[HSE06] KF3 (space group I4/mcm): computed bandgap energy = 4.79 eV
[r²SCAN+rVV10] GaNbSbO5 (space group P-1): computed bandgap energy = 0.00 eV
[r2SCAN] La4Y4Sc7AlO24 (space group P1): computed bandgap energy = 4.77 eV
[GW (G0W0@r²SCAN)] Sr3Al3N5 (space group P-1): computed bandgap energy = 3.78 eV